Calculated properties

With rev-vdW-DF2, we obtain for subsurface interstitial Si under the ferromagnetic Ni(100) surface (1.8 Si atoms/nm², lowest-energy site 2.15–4.3 Å below the surface) (remark: metastable, as a structure with a displaced host atom lies over 1 eV lower) a lowest of the three vibrational frequencies of Si (host atoms fixed) of 401 cm^-1, a middle of the three vibrational frequencies of Si (host atoms fixed) of 406 cm^-1 and a wavenumber ν̃ of the highest of three localised silicon vibrations in a static lattice of 464 cm^-1.